{"compound": "orthorhombic hafnium pentatelluride", "space_group": "Cmcm", "method": "r2SCAN+rVV10", "barrier to sliding [meV/Å²]": 3.43, "barrier to sliding, at the harder gap if there are two [meV/Å²]": 3.43}
{"compound": "TiSeCl", "space_group": "P21/m", "method": "r2SCAN+rVV10", "barrier to sliding [meV/Å²]": 2.82, "barrier to sliding, at the harder gap if there are two [meV/Å²]": 2.82}
{"compound": "orthorhombic hafnium selenide (HfSe5)", "space_group": "Cmcm", "method": "r2SCAN+D4", "barrier to sliding [meV/Å²]": 2.50, "barrier to sliding, at the harder gap if there are two [meV/Å²]": 2.50}
{"compound": "monoclinic Sb3AsTe6", "space_group": "Cm", "method": "r2SCAN+D4", "barrier to sliding [meV/Å²]": 2.23, "barrier to sliding, at the harder gap if there are two [meV/Å²]": 2.23}